AgI (F-43m)
functional: r2SCAN
calculated lowest direct bandgap: 1.805 eV
expt.: band gap = 2.8 eV (zincblende)

trigonal Al3As2Sb (P3m1), -1.5% strain applied along the [0001] axis
functional: PBEsol
calculated lowest direct bandgap: 0.715 eV

ferroelectric NaNO2
functional: HSE06@PBE
calculated lowest direct bandgap: 4.625 eV
expt.: optical gap = 3.14 eV (single crystal, 298 K, approximate, optical absorption edge)

Ga4Al2P3Sb3 (Pmm2)
functional: HSE06
remark: doubtful: the step to a band edge, which was taken from another method's bands, may not hold here
calculated lowest direct bandgap: 0.969 eV

trigonal ordered ZnS0.5Se0.5 (P3m1)
functional: r2SCAN
calculated lowest direct bandgap: 2.017 eV

MgSnO2, two-dimensional structure, -2% in-plane biaxial strain
functional: HSE06@PBE
calculated lowest direct bandgap: 3.319 eV

orthorhombic TaPb2AlO6 (Pmm2), constrained to the ScPb2TaO6 lattice
functional: HSE06
calculated lowest direct bandgap: 3.759 eV

trigonal GaAlSc2N4 (P3m1), -2.4% strain applied along the [1-100] axis
functional: PBEsol
calculated lowest direct bandgap: 2.312 eV

orthorhombic Te2Ta2O9 (Fdd2), constrained to the Te2V2O9 lattice
functional: HSE06
calculated lowest direct bandgap: 4.321 eV

rhombohedral GaInZn3O6 (R3m), under an applied pressure of 6 GPa
functional: PBEsol
calculated lowest direct bandgap: 1.074 eV

Sb2O3 (Pccn)
functional: HSE06@PBE
calculated lowest direct bandgap: 2.800 eV
expt.: optical gap = 3.3 eV (orthorhombic)

monoclinic Al2GaIn3Sb6 (Cm), (100) in-plane biaxial strain of +0.8%
functional: HSE06@PBE
calculated lowest direct bandgap: 0.570 eV

4H-ZnS
functional: HSE06@PBE
calculated lowest direct bandgap: 3.182 eV
expt.: band gap = 3.85 eV (4H)

rhombohedral Nb2LiNaO6 (R3), (0001) in-plane biaxial strain of +1.2%
functional: PBE
calculated lowest direct bandgap: 3.157 eV

ilmenite SnCdO3 (R-3), +1.6% strain applied along the [0001] axis
functional: HSE06@PBE
calculated lowest direct bandgap: 2.718 eV
expt.: unstrained SnCdO3 (ilmenite, R-3): band gap = 3.07 eV

orthorhombic NbAlO4 (Pbcn)
functional: r2SCAN
calculated lowest direct bandgap: 3.311 eV

CaHfO2F2 (R3m)
functional: HSE06@PBE
calculated lowest direct bandgap: 7.682 eV

tetragonal AlGaIn2N4 (I-4)
functional: mBJ
calculated lowest direct bandgap: 2.000 eV

tetragonal TiSnBa2O6 (P4/mmm), input structure in space group P4/mmm
functional: HSE06
calculated lowest direct bandgap: 4.188 eV

tetragonal SrC2 (I4/mmm), +3% strain applied along the [001] axis
functional: GW (G0W0@PBE)
calculated lowest direct bandgap: 4.371 eV

t-ZrO2
functional: PBEsol
calculated lowest direct bandgap: 4.095 eV
expt.: ZrO2 (tetragonal, P42/nmc): smallest direct gap = 5.87 eV (film, nanostructure, 5 nm layers in Al2O3 nanolaminate, Al2O3 absorption subtracted, optical transmission and reflection)

rock salt BaSe
functional: r2SCAN
calculated lowest direct bandgap: 2.595 eV
expt.: smallest direct gap = 3.66 eV (NaCl type, single crystal, 2 K, direct gap at X point)

Ga2AlAs3 (P3m1)
functional: r2SCAN
calculated lowest direct bandgap: 1.306 eV

Sc2Sb2SeTe5 (Pm)
functional: PBEsol
calculated lowest direct bandgap: 0.895 eV